Computed values

| crystal | system | method | remark | result |
|---|---|---|---|---|
| (101) surface of α-cristobalite SiO$_2$ with a single-silanol density of 4.9 nm⁻² | etch step (*O)SiF3 + HF(g) → *OH + SiF4(g) (HF breaking the last Si-O back bond), 1.63 nm² surface cell | transition-state theory on rev-vdW-DF2//r²SCAN+rVV10 | r2SCAN+rVV10 missed its lab check on barriers | log10 of the forward rate per vacant site (s⁻¹) from the gas at a reactant partial pressure of 1 Torr and 25 °C -7.1; log10 of the forward rate per vacant site (s⁻¹) from the gas at a reactant partial pressure of 1 Torr and 250 °C -3.2; log10 of the forward rate per vacant site (s⁻¹) from the gas at a reactant partial pressure of 1 Torr and 600 °C -1.0; decadic logarithm of the barrier-crossing rate constant in s⁻¹ from the adsorbed state at 25 °C -5.9; decadic logarithm of the barrier-crossing rate constant in s⁻¹ from the adsorbed state at 250 °C 1.8; decadic logarithm of the barrier-crossing rate constant in s⁻¹ from the adsorbed state at 600 °C 6.0 |
| H-terminated Si(110) (one H per surface Si atom) | etch step (*Si)(*SiH)2SiCl + HCl(g) → (*Si)(*SiH)SiCl2 + *SiH2 (HCl breaking the Si-Si chain bond), 1.25 nm² surface cell | transition-state theory on HSE06-D3(BJ)//r²SCAN+rVV10 | r2SCAN+rVV10 missed its lab check on barriers | log10 of the forward rate per vacant site (s⁻¹) from the gas at a reactant partial pressure of 1 Torr and 25 °C -29.6; log10 of the forward rate per vacant site (s⁻¹) from the gas at a reactant partial pressure of 1 Torr and 250 °C -15.6; log10 of the forward rate per vacant site (s⁻¹) from the gas at a reactant partial pressure of 1 Torr and 600 °C -8.0; decadic logarithm of the barrier-crossing rate constant in s⁻¹ from the adsorbed state at 25 °C -23.8; decadic logarithm of the barrier-crossing rate constant in s⁻¹ from the adsorbed state at 250 °C -8.5 |
| H-covered Ge(110) | reaction AsH3(g) + H* → AsH2* + H2(g) (exchange with a surface group; the two bonds swap partners) at a surface Ge atom, 1.36 nm² cell | transition-state theory on ωB97M-V//r²SCAN+rVV10 | not checked against measurements | log10 of the rate in s⁻¹ per unoccupied site for gas-phase reactant at 1 Torr crossing the barrier at 300 °C -16.1; log10 of the rate in s⁻¹ per unoccupied site for gas-phase reactant at 1 Torr crossing the barrier at 400 °C -13.2; log10 of the rate in s⁻¹ per unoccupied site for gas-phase reactant at 1 Torr crossing the barrier at 500 °C -11.1; log k (base 10, s⁻¹) referenced to the adsorbed state, T = 300 °C -8.0 |
| adsorbate-free β-Si$_3$N$_4$(0001) | etch step CH3Cl(g) → CH3 (on 1 N) + Cl (on 1 Si) (CH3Cl breaking its C-Cl bond), 1.50 nm² surface cell | transition-state theory on ωB97M-V//r²SCAN+rVV10 | not checked against measurements; the surface is metastable, as it has a lower form | base-10 logarithm of the forward rate per unoccupied site in s⁻¹, from the gas at 1 Torr, 250 °C 1.1; base-10 logarithm of the forward rate per unoccupied site in s⁻¹, from the gas at 1 Torr, 600 °C 1.3; common logarithm of the elementary-step rate constant in s⁻¹ at 25 °C, referenced to the adsorbed state -6.3; common logarithm of the elementary-step rate constant in s⁻¹ at 250 °C, referenced to the adsorbed state 1.6; common logarithm of the elementary-step rate constant in s⁻¹ at 600 °C, referenced to the adsorbed state 5.9 |